We ran PET-OMat-S (machine-learned potential) on orthorhombic AlSc$_2$P (space group No. 63) and found that its bulk elastic modulus is 80 GPa. We ran r²SCAN+D3(BJ) on orthorhombic AlGa$_2$ScN$_4$ (space group No. 25) and found that its lowest optical-branch frequency at the BZ center (negative for an imaginary mode) is 143.3 cm-1, its direction-averaged optical dielectric constant is 5.494 and its isotropically averaged refractive index n(λ → ∞) is 2.344. When monoclinic Y$_6$C$_3$Se$_2$S (space group No. 12) is calculated with DFT-PBEsol, the polycrystalline longitudinal sound velocity is 6.116 km/s, the speed of sound (shear waves, polycrystal) is 3.681 km/s and the Θ$_D$ (elastic) is 453.2 K. We ran r²SCAN+D3(BJ) on orthorhombic AgNiC$_4$N$_4$ (space group No. 63) and found that its magnetic moment per atom is 0.10 μ_B/atom.